Within LDA, ordered SnTaS0.5Se3.5 [P3m1, no. 156] (+0.8% biaxial strain parallel to (0001)) is found to have a density of states within about 0.4 eV of the Fermi energy of 0.361 states/eV per atom.

HfGa2-type TiAl2 (+1.5% (001) biaxial strain, out-of-plane dimension fixed) was studied in r2SCAN, where its density of states within about 0.4 eV of the Fermi energy equals 0.427 states/eV per atom, its E_strained − E_unstrained equals 5.793 meV/atom and its average in-plane normal stress (+ tensile, − compressive) equals 4.022 GPa.

Within r2SCAN, Co8Mn3AlGa4 [Pm-3m, no. 221] is found to have a density of states within about 0.4 eV of the Fermi energy of 0.766 states/eV per atom, a spin polarization near the Fermi level of 6.01 % and a maximum atom-resolved spin moment of 3.095 Bohr magnetons.

Within r2SCAN, FeCo2Ni2Pt [Amm2, no. 38] (ordered, space group Amm2, 57% unlike pairs) is found to have a density of states within about 0.4 eV of the Fermi energy of 0.810 states/eV per atom, a spin polarization near the Fermi level of -63.52 %, a maximum atom-resolved spin moment of 3.091 Bohr magnetons and a total energy with respect to the Cm-ordered phase of -3.033 meV/atom.

Mn3Ni2IrSi6 [C2/m] was studied in AM05, where its density of states within about 0.4 eV of the Fermi energy equals 0.478 states/eV per atom.

TaZr3SnO10 [R3m, no. 160] was studied in SCAN+rVV10, where its density of states within about 0.4 eV of the Fermi energy equals 0.131 states/eV per atom.

Within WC, IrCoSi4 [R-3m, no. 166] is found to have a density of states within about 0.4 eV of the Fermi energy of 0.344 states/eV per atom.

Within SOGGA, TiCo2 [I41/amd, no. 141] is found to have a density of states within about 0.4 eV of the Fermi energy of 1.110 states/eV per atom, a spin polarization near the Fermi level of -9.38 % and a maximum atom-resolved spin moment of 0.166 Bohr magnetons.

WCrNi6 [Pmm2, no. 25] was studied in r2SCAN, where its density of states within about 0.4 eV of the Fermi energy equals 0.875 states/eV per atom and its maximum atom-resolved spin moment equals 2.626 Bohr magnetons.

ordered Si3.5Ge0.5C3 [R3m, no. 160] (under an applied pressure of 3 GPa) was studied in GFN1-xTB (tight binding), where its density of states within about 0.4 eV of the Fermi energy equals 0.227 states/eV per atom.

ordered Ta0.5Nb0.5Co2 [P63mc, no. 186] (FM ordering) was studied in BEEF-vdW, where its density of states within about 0.4 eV of the Fermi energy equals 1.487 states/eV per atom, its spin polarization near the Fermi level equals -11.47 % and its maximum atom-resolved spin moment equals 1.033 Bohr magnetons.

Mn2ZrCSi [Cmcm, no. 63] (spin-restricted) was studied in mTASK, where its density of states within about 0.4 eV of the Fermi energy equals 0.715 states/eV per atom.

Within rev-vdW-DF2, ordered WSe1.2Te0.8 [P-3m1, no. 164] (lattice parameters set to Pt5Se6Te4 values) is found to have a density of states within about 0.4 eV of the Fermi energy of 0.968 states/eV per atom.

Within r2SCAN+rVV10, Ni2Si [Pnma] (+2% uniaxial strain along [010], other dimensions held) is found to have a density of states within about 0.4 eV of the Fermi energy of 0.408 states/eV per atom, an E_strained − E_unstrained of 4.971 meV/atom and an applied uniaxial stress (σ > 0 for tension) of 7.249 GPa.

Mo2WAl3O12 [C2/m, no. 12] was studied in mTASK, where its density of states within about 0.4 eV of the Fermi energy equals 0.149 states/eV per atom.

Within HSEsol, RhZn13 [C2/m] is found to have a density of states within about 0.4 eV of the Fermi energy of 0.160 states/eV per atom.

delta-molybdenum mononitride [P63mc, no. 186] (under an applied pressure of 20 GPa) was studied in r2SCAN, where its density of states within about 0.4 eV of the Fermi energy equals 0.357 states/eV per atom.

Within LDA, Sc6Bi2SbTe3 [C2/m] (-4.5% biaxial strain in the (001) plane) is found to have a density of states within about 0.4 eV of the Fermi energy of 0.536 states/eV per atom.

Within r2SCAN, Ta4IrAu3Al4 [Amm2, no. 38] (under an applied pressure of 10 GPa) is found to have a density of states within about 0.4 eV of the Fermi energy of 0.475 states/eV per atom.

Within HSE06, Ni6AgAuZn4 [I4/mmm, no. 139] is found to have a density of states within about 0.4 eV of the Fermi energy of 0.269 states/eV per atom.

Within LDA, Hf3NbO8 [P-4m2, no. 115] (-1.5% biaxial strain parallel to (001)) (remark: doubtful: the average over energy may be far from the value at the Fermi level itself, and can even change the other way) is found to have a density of states within about 0.4 eV of the Fermi energy of 0.309 states/eV per atom.

Ti3Pt2Ni [P21/m] was studied in PBEsol, where its density of states within about 0.4 eV of the Fermi energy equals 0.945 states/eV per atom, its arithmetic mean of the Voigt and Reuss shear moduli equals 54.53 GPa, its isotropic Young's modulus in the Voigt–Reuss–Hill (VRH) scheme equals 148.2 GPa, its ν (Hill average) equals 0.359, its polycrystalline longitudinal elastic wave velocity vl equals 4.705 km/s and its transverse elastic wave velocity in the polycrystal equals 2.208 km/s.

Within r2SCAN, Ti3Pd2Ni2P4 [Pm, no. 6] is found to have a density of states within about 0.4 eV of the Fermi energy of 0.401 states/eV per atom.

Within PBEsol, MgZr2ScRu2 [P4/mmm, no. 123] is found to have a density of states within about 0.4 eV of the Fermi energy of 0.641 states/eV per atom and a total energy with respect to the I4mm-ordered phase of 12.39 meV/atom.